{"compound": "PdNi3", "space_group": "Fm-3m, cubic", "method": "SCAN", "remark": "doubtful: it includes the strain energy of another functional's geometry", "formation enthalpy [eV per atom]": 0.14}
{"compound": "Lu2Fe8Si", "space_group": "Amm2", "method": "DFT (PBE)", "formation enthalpy [eV per atom]": -0.16}
{"compound": "Sn4S5Se3", "space_group": "Cm", "method": "DFT (PBE)", "remark": "doubtful: it includes the strain energy of another functional's geometry", "formation enthalpy [eV per atom]": -0.35}
{"compound": "Mo7Ag", "space_group": "C2/m, monoclinic", "method": "PET-OMat-S (machine-learned potential)", "formation enthalpy [eV per atom]": 0.25}
{"compound": "AuBiSSe", "space_group": "R3m, rhombohedral", "method": "PW91", "formation enthalpy [eV per atom]": -0.13}
{"compound": "VTaNbC3", "space_group": "P-3m1", "system": "P-3m1 order with 0% unlike pairs", "method": "rSCAN", "remark": "doubtful: it includes the strain energy of another functional's geometry", "formation enthalpy [eV per atom]": -0.64}
{"compound": "Ti2CoCu", "space_group": "P4/mmm, tetragonal", "method": "DFT (PBE)", "formation enthalpy [eV per atom]": -0.21}
{"compound": "BN", "space_group": "Fmm2", "experimental value": "BN (hexagonal, P63/mmc): formation enthalpy = -60.7 kcal/mol (298 K, combustion calorimetry)", "method": "DFT-LDA", "remark": "doubtful: it includes the strain energy of another functional's geometry", "formation enthalpy [eV per atom]": -1.54}